Relaxed structures from a DFT study of an extra N atom in amorphous Ta50Si20N30

They can include metastable forms, forms that only their symmetry keeps from distorting, and reference structures, such as a clean host or a free molecule. Many lattices were held, and may come from another functional. Learned potentials proposed many of the starting structures, and made any amorphous part.

A cell of the glass with one added N atom (34 N, 22 Si and 55 Ta atoms), relaxed in r2SCAN:
111
Lattice="11.2276 -0.3116 0.0634 -0.3154 11.6392 0.0627 0.0642 0.0625 11.3878" pbc="T T T"
Ta 8.296 5.655 0.143
Si 3.506 6.803 0.087
Ta 6.327 11.03 0.189
Ta 1.006 1.805 0.271
Si 3.443 2.661 0.281
Si 7.635 3.129 0.385
N 1.285 8.623 0.367
Si 9.01 1.09 0.468
Ta 10.671 7.335 0.605
Ta 5.4 8.128 1.227
N 0.225 0.075 1.28
Ta 10.194 3.58 1.294
Ta 4.266 0.442 1.539
N 9.81 5.585 1.507
N 7.159 9.432 1.484
Ta 9.212 10.244 1.659
Ta 5.415 3.017 1.891
N 0.501 2.699 2.075
Si 6.575 5.459 2.068
Si 1.417 5.247 2.249
Ta 2.03 7.856 2.154
Ta 3.993 5.54 2.378
Ta 1.416 11.019 2.548
Ta 7.786 1.825 2.643
Ta 2.491 2.754 2.638
Si 3.863 9.667 2.609
Ta 7.958 7.759 2.778
Ta 10.495 0.845 2.928
N 5.743 1.12 2.939
Si 10.842 8.722 3.018
Ta 6.286 10.762 2.968
N 7.004 3.951 3.062
N 8.595 -0.164 3.203
N 9.526 2.759 3.204
N 3.022 0.866 3.351
Ta 10.736 6.192 3.423
N 4.191 3.62 3.571
Si 5.635 7.003 3.741
Ta 0.112 3.708 3.958
Ta 8.643 4.382 4.277
N 8.763 6.415 4.305
Si 2.1 6.496 4.38
Ta 4.556 1.662 4.658
Ta 1.404 0.973 4.819
Ta 5.784 4.366 4.801
Si 3.038 8.697 4.783
Si 7.047 9.131 4.835
Si 0.888 10.021 4.895
N 10.54 0.664 5.173
Ta 8.556 0.055 5.266
Ta 2.946 4.29 5.34
Ta 9.618 8.209 5.255
Si 7.205 2.237 5.479
N 11.02 6.773 5.632
N 10.102 3.653 5.708
Ta 7.263 6.619 5.925
Si 4.477 6.249 6.045
N 3.039 1.116 6.088
N 4.616 3.227 6.162
Ta 0.364 5.293 6.321
Si 5.592 11.342 6.316
Ta 5.072 8.667 6.576
Ta 2.828 10.664 6.621
Ta 10.697 10.78 6.871
Ta 10.381 1.873 7.016
Ta 8.504 4.068 7.057
N 2.046 4.26 7.121
Ta 0.641 8.319 7.067
N 9.848 8.838 7.208
Ta 7.754 9.623 7.28
N 9.1 0.034 7.392
Si 1.678 1.196 7.372
N 8.849 6.078 7.403
Ta 4.455 1.587 7.51
N 6.618 7.837 7.741
Ta 5.62 4.168 7.794
Ta 7.482 1.415 7.928
N 1.176 6.553 7.984
N 10.6 3.873 8.16
Si 3.218 8.911 8.326
Ta 3.14 5.711 8.357
Si 1.3 10.295 8.74
Ta 1.241 3.3 8.771
Ta 7.398 6.297 8.823
N 5.255 5.85 8.915
Ta 10.496 5.809 9.008
Ta 5.061 10.857 8.951
Si 0.246 0.869 9.262
Ta 10.222 8.8 9.26
N 8.256 9.584 9.286
Si 3.698 3.401 9.426
Ta 9.084 -0.106 9.544
Si 7.451 3.7 9.489
Ta 5.103 7.838 9.558
N 6.977 0.425 9.716
Ta 2.895 0.778 9.77
Ta 9.793 2.791 9.884
Ta 1.602 7.719 9.881
N 9.128 7.014 10.008
Ta 5.591 1.952 10.317
N 5.889 9.388 10.603
N 0.369 6.258 10.676
N 0.353 3.621 10.825
Ta 5.442 5.053 10.944
N 6.627 6.907 10.907
N 4.293 11.538 10.892
Ta 7.872 8.601 11.021
Ta 1.912 4.942 11.14
Ta 0.513 10.559 11.141
N 9.901 9.193 11.363
Ta 3.199 9.714 11.37

A cell of the glass with one added N atom (34 N, 22 Si and 55 Ta atoms), relaxed in r2SCAN:
111
Lattice="11.1464 -0.1186 0.0235 -0.1181 11.4446 0.0255 0.0248 0.0276 11.6872" pbc="T T T"
Ta 9.231 7.079 0.238
Si -0.101 11.047 0.324
Ta 7.42 1.069 0.415
N 1.635 6.6 0.419
Si 7.179 3.628 0.53
Ta 2.457 0.285 0.706
Si 3.757 4.885 0.772
Ta 4.765 2.405 0.855
N 9.929 5.211 0.959
Ta 6.532 8.02 0.961
Ta 8.664 10.09 0.958
Si 5.127 11.171 0.96
N 2.57 9.342 1.083
Ta 9.722 3.068 1.25
Ta 3.466 7.414 1.316
N 7.55 6.43 1.432
Ta 1.959 3.306 1.725
Si 10.491 8.779 2.058
Ta 5.894 5.223 2.156
Ta 0.413 6.324 2.193
N 5.212 7.403 2.395
N 7.279 9.226 2.373
Si 9.018 0.825 2.538
Ta 0.522 1.149 2.592
Ta 8.818 5.57 2.833
Si 3.928 0.814 2.893
Ta 1.716 9.272 2.87
Ta 7.228 2.804 3.036
N 2.264 11.4 2.954
N 2.21 7.314 3.134
Ta 6.65 11.006 3.086
N 9.206 3.585 3.216
Ta 2.906 5.328 3.335
Si 4.356 3.085 3.434
Si 0.005 3.929 3.377
Si 10.023 7.515 3.981
N 4.794 11.35 4.045
Si 5.015 7.002 4.065
Ta 9.845 10.25 4.123
Ta 7.569 8.349 4.384
Si 6.802 5.348 4.633
Ta 1.983 3.047 4.845
N 7.808 10.296 4.826
N 2.588 9.471 4.873
Ta 1.41 11.356 4.95
Si 10.637 1.443 5.059
Ta 4.625 9.598 5.103
Ta 8.976 3.687 5.274
Ta 0.218 5.761 5.3
Ta 2.821 7.269 5.333
N 2.37 5.139 5.437
Ta 8.1 0.803 5.484
N -0.029 9.988 5.646
Ta 4.826 1.203 5.716
Si 6.568 3.009 5.704
Ta 4.491 4.649 5.674
Si 8.72 6.212 5.663
N 2.693 1.322 5.773
Ta 5.801 7.324 6.413
N 0.968 7.431 6.368
Ta 10.166 8.122 6.517
N 6.261 11.386 6.473
Si 0.022 3.474 6.55
Ta 1.689 9.391 6.81
Ta 7.634 9.801 7.039
Ta 10.304 11.072 7.202
Si 9.193 2.195 7.469
Ta 2.072 4.685 7.53
Ta 7.026 4.868 7.491
Ta 2.319 0.911 7.708
Si 7.976 7.295 7.791
Si 3.673 7.867 7.796
Ta 4.881 10.362 7.766
N 4.508 1.006 7.973
Ta 9.783 5.194 7.954
Ta 6.758 1.3 8.062
N 2.73 10.435 8.135
Ta 4.513 3.088 8.183
Si 4.611 5.7 8.166
N 0.054 9.225 8.212
N 2.381 2.815 8.574
Ta 1.025 7.217 8.585
N 0.441 0.642 8.746
N 6.521 3.303 8.817
N 8.903 10.483 8.784
Ta 0.213 2.777 8.998
Ta 5.715 7.843 9.425
Ta 9.505 8.517 9.415
N 1.747 5.383 9.545
N 10.165 4.245 9.739
Ta 1.208 10.396 9.702
N 5.249 9.931 9.797
Ta 8.348 3.15 9.855
Si 7.786 6.079 9.9
N 7.5 1.09 10.021
N 2.086 8.458 10.044
Ta 7.259 10.391 10.048
Ta 9.84 0.583 10.079
Ta 4.904 0.645 10.239
Ta 5.603 4.537 10.337
N 2.944 0.006 10.41
N 4.514 2.669 10.444
Ta 3.235 6.686 10.421
N 10.794 7.098 10.404
Ta 2.646 3.661 10.462
Ta 3.664 9.465 11.009
N 8.074 8.772 11.116
Ta 0.309 5.135 11.153
N 4.923 7.816 11.405
Si 0.581 2.198 11.571
Ta 0.736 8.436 11.695

A cell of the glass with one added N atom (34 N, 22 Si and 55 Ta atoms), relaxed in r2SCAN:
111
Lattice="11.1621 -0.0976 -0.174 -0.0972 11.5372 -0.1223 -0.1729 -0.1201 11.6231" pbc="T T T"
Ta 9.146 2.147 0.028
Ta 2.687 11.339 0.037
N 5.498 7.951 0.333
Ta 6.188 3.123 0.387
N 6.824 5.238 0.356
Ta 3.483 8.629 0.398
N 4.206 4.124 0.655
Ta 5.048 6.045 0.893
Si 0.353 2.929 0.969
Si 9.815 4.729 0.972
N 9.136 0.283 1.107
N 2.979 6.749 1.242
Ta 2.244 4.81 1.373
Si 1.006 9.268 1.406
Ta 0.212 0.218 1.468
Ta 6.941 0.26 1.575
Ta 3.815 2.217 1.6
Ta 9.088 9.658 1.669
N 2.198 0.975 1.847
Ta 10.499 7.099 1.917
Si 8.221 3.411 1.977
Si 4.59 10.445 1.963
N 8.39 7.781 2.097
N 5.801 2.09 2.241
Ta 6.325 8.505 2.211
Ta 7.626 5.869 2.28
N 5.642 6.457 2.672
N 2.93 3.531 2.901
Ta 2.129 7.534 2.974
Ta 9.453 0.642 3.285
Ta 1.195 2.441 3.328
N 8.373 2.36 3.328
Ta 2.693 11.439 3.419
Si 5.215 0.919 3.505
Si 0.293 5.117 3.551
N 0.45 0.418 3.689
N 9.328 10.108 3.713
Ta 0.226 9.826 3.848
Si 6.63 10.524 3.846
Ta 6.743 3.499 4.14
Ta 8.708 8.107 4.248
N 2.314 9.472 4.168
Ta 4.296 9.013 4.341
N 4.961 4.436 4.434
Ta 3.035 4.882 4.445
N 3.575 6.958 4.43
Si 0.111 7.391 4.578
Si 8.383 5.426 4.657
Ta 5.83 6.453 4.714
N 5.809 1.781 5.008
Ta 9.511 3.109 4.998
N 9.319 1.036 5.316
Si 2.842 1.464 5.503
Si 0.943 3.651 5.571
Ta 8.791 10.619 5.738
Ta 0.293 1.027 5.837
Ta 4.947 11.389 5.795
Si 6.769 8.921 5.964
N 0.037 10.522 6.046
Ta 10.582 5.677 6.051
Ta 4.748 3.261 6.221
Ta 2.421 7.363 6.218
Ta 2.36 10.403 6.271
Ta 7.365 1.614 6.452
Si 8.29 6.923 6.498
Ta 10.893 8.568 6.76
N 8.86 3.051 6.978
Ta 7.292 4.489 7.01
Si 4.651 5.877 7.058
Ta 4.604 8.69 7.316
Ta 2.405 4.576 7.433
N 8.536 0.394 7.636
N 5.68 0.733 7.66
Ta 10.87 3.375 7.678
N 0.172 1.355 7.995
Ta 2.303 1.536 8.048
N 3.813 3.051 8.1
Ta 6.917 10.626 8.063
Si 8.74 8.816 8.198
N 2.227 11.072 8.232
Si 0.953 6.649 8.301
Ta 10.132 11.145 8.283
Ta 6.686 7.161 8.484
Ta 9.639 6.306 8.648
N 0.146 9.6 8.785
Ta 8.617 2.225 8.884
Ta 4.215 11.157 8.879
Ta 5.766 2.392 8.969
Ta 2.084 9.138 8.981
N 1.395 3.41 9.145
N 9.615 4.23 9.165
Si 5.499 4.976 9.201
N 4.843 7.89 9.23
Ta 3.357 6.5 9.331
N 9.656 0.792 10.032
Ta 3.291 3.748 10.126
Ta 0.485 1.598 10.242
Ta 7.862 4.875 10.283
N 7.421 2.839 10.435
Si 8.124 8.085 10.423
N 3.549 9.838 10.43
Ta 5.712 9.204 10.457
Ta 0.164 4.454 10.629
Ta 10.718 9.2 10.584
Si 6.29 0.258 10.675
Ta 8.475 10.691 10.711
Si 4.118 1.42 10.78
N 2.108 5.293 10.811
N 0.637 11.247 10.911
Si 9.763 6.592 11.146
Ta 1.161 7.01 11.346
